At the SG4 level, HfScCu₂Si₂ [P2₁/m] (remark: doubtful: it includes the strain energy of another functional's geometry) shows an E_form of -0.7 eV per atom.
At the DFT-LDA level, MgCr2Cl6 [C2/m] (remark: doubtful: it includes the strain energy of another functional's geometry) shows an E_form of -1.4 eV per atom.
According to MACE-MPA-0 (machine-learned potential), In3NbO7 [C2221] has an E_form of -2.0 eV per atom.
At the PBEsol+SOC level, CaPt₆B₂ [P6/mmm] shows an E_form of -0.5 eV per atom.
At the TM level, Ti₂RuRhCo₂Al₂ [P4̄m2] (remark: doubtful: it includes the strain energy of another functional's geometry) shows an E_form of -0.8 eV per atom.
According to PET-MAD-S 1.6 (machine-learned potential), ZrPt₂Se₅Te [Cm] (remark: doubtful: it includes the strain energy of another functional's geometry) has an E_form of -0.7 eV per atom.
At the PET-OMat-S (machine-learned potential) level, Ni₂Pt₂Al₅Si₃ [Fmm2] shows an E_form of -0.6 eV per atom.
At the MS-PBEl level, PtSbSe [P3m1] shows an E_form of -0.3 eV per atom.
According to r2SCAN+D3(BJ), NbReSe₄ [Pm] has an E_form of -0.8 eV per atom.
According to DFT (PBEsol), Sn₂GeSe₃ [C2/c] has an E_form of -0.4 eV per atom.
According to vdW-DF-cx, Ta₂Ni₁₂Si₇ [P3̄] (remark: doubtful: it includes the strain energy of another functional's geometry) has an E_form of -0.5 eV per atom.
At the MACE-MPA-0 (machine-learned potential) level, MgCdZn5O7 [R3m] shows an E_form of -1.7 eV per atom.
According to HSE06 hybrid DFT, CdAs₂ [Pna2₁] has an E_form of -0.2 eV per atom. When CdAs2 (I4122) is measured, the formation enthalpy is -4.2 kcal/mol (298 K).
At the DFT (PBEsol) level, Ti₂In₃ [P4/m] shows an E_form of -0.2 eV per atom.
According to PET-MAD-S 1.6 (machine-learned potential), KInS₂ [C2] has an E_form of -1.1 eV per atom.
According to MACE-MPA-0 (machine-learned potential), Fe4CoGa2 [R-3m] has an E_form of -0.1 eV per atom.